First-principles data

HSEsol predicts that the (001) surface of RhPt8Al2 [C2/m] (17.7 Å film) has a calculated E_gap of 0.00 eV.
optB88-vdW gives Au2Ag5Zn4 [C2/m] a N(E) within ~0.4 eV of EF of 0.229 states/eV per atom.
HSE06 hybrid DFT predicts that a gallium atom occupying a zinc lattice site (GaZn) (10-fold site) in LuZn12 [C2/m] (1 in every 24 substituted) has a N(E) within ~0.4 eV of EF of 0.187 states/eV per atom.
In the lab, DyVO4 (I41/amd) shows an ordered moment of 9 μB (for Dy, 1.85 K). v2-sregTM gives DyVO4 (dysprosium orthovanadate) [I41/amd] a highest spin moment of any atom of 4.887 μB.
DFT (PBEsol) predicts that a neutral copper vacancy (VCu) in Au6Cu2Ga [C2/m] (36-atom simulation cell) has a N(E) within ~0.4 eV of EF of 0.288 states/eV per atom.
r2SCAN+SOC gives Ba3CaMg(001) surface [Cmcm] (thickness t = 6.2 Å) a specific surface energy of 0.32 J/m^2.
r2SCAN+SOC predicts that a boron atom occupying a carbon lattice site (BC) (site 1 of 2) in GeSi11C2 [Cm] (1 in every 6 substituted) has a N(E) within ~0.4 eV of EF of 0.090 states/eV per atom.
EAM (force field) predicts that the (11-20) surface of Ti4Co3Pd [R-3m] (10.6 Å film) has a specific surface energy of 1.58 J/m^2.
DFT-LDA gives RhCu3Al6 [P3m1] a N(E) within ~0.4 eV of EF of 0.198 states/eV per atom.
HSE06 hybrid DFT gives the (100) surface of FrAlPo2 [C2/c] (11.2 Å film) a specific surface energy of 0.14 J/m^2.
r2SCAN meta-GGA gives the (10-10) face of CdCN2 (cadmium carbodiimide) [R-3m] (thickness t = 6.1 Å) a conduction band minimum below the vacuum level of 4.60 eV.
rVV10 predicts that a 2D form of In3Ga3STe5 [Cm] (number of layers: 2) has a cleavage energy of 0.34 J/m^2.
r2SCAN meta-GGA predicts that a neutral strontium vacancy (VSr) in SrAuBi [F-43m] (24-atom host supercell, chemical potentials taken from the elemental phases) has an energy of formation of 3.11 eV.
HISS gives HfSnPtSe6 [R3] a calculated E_gap of 1.62 eV.
TM predicts that the (11-20) surface of Y2PdSe [R-3m] (5.9 Å film) has a N(E) within ~0.2 eV of EF of 0.558 states/eV per atom.
As measured, PdS (P42/m) has a band gap of 1.6 eV (approximate, n-type). HSE06 hybrid DFT gives a bromine atom occupying a sulfur lattice site (BrS) in tetragonal palladium monosulfide (1 in every 16 substituted) a calculated max. energy gap near EF of 0.662 eV and a calculated E_LUMO − E_HOMO of 0.000 eV.
r2SCAN meta-GGA gives neutral antisite lithium on the sodium sublattice (LiNa) in NaLi2InF6 [R3] (40-atom simulation cell) an average outward movement of the atoms coordinating the defect site of -0.116 Å and a largest atomic shift in the host crystal of 0.161 Å.
r2SCAN+D3(BJ)+SOC predicts that a 2D form of Ta3TeI7 [P63mc] (number of layers: 2) (remark: doubtful) has an ionisation energy of 5.31 eV.
r2SCAN meta-GGA predicts that Ta2WGe3Si3(001) surface [C2] (thickness t = 13.2 Å) has a work function of 4.19 eV.
DFT-LDA gives a sheet of Zr2TiS6 a calculated max. energy gap near EF of 0.604 eV and a calculated E_LUMO − E_HOMO of 0.604 eV.
WC predicts that CaLa2In [P4/mmm] has a N(E) within ~0.4 eV of EF of 1.164 states/eV per atom.
r2SCAN meta-GGA gives Nb2Pd2Pt [Cmcm] a heat of formation of -0.43 eV per atom.
r2SCAN meta-GGA predicts that HfZr3Pt4Ga2Bi2 [C2] has a heat of formation of -0.98 eV per atom.
r2SCAN+D3(BJ)-ATM gives a chlorine atom occupying an oxygen lattice site (ClO) (1-fold site) in a sheet of CuSO4 (cupric sulfate) (1 in every 16 substituted) (remark: not the ground state) a total spin moment ms of the cell of 3 μB and a highest spin moment of any atom of 0.604 μB.